Simulation summary

- (100) surface of molybdenum, initially bare, with 7.6 fluorine atoms added per square nanometer, recoil ejection of MoF from the surface, outward-normal kick to the whole MoF group incl. shared ligands, 8 Mo-Mo and 1 F-Mo bonds to the surface, Mo 1.60 Å below the highest atom, 0.79 nm² cell, 0 K, single trajectory at 7.767 eV recoil: r²SCAN molecular dynamics normal kinetic energy of MoF at 174.03 fs 0.76 eV, normal kinetic energy of MoF at 219.8 fs 0.58 eV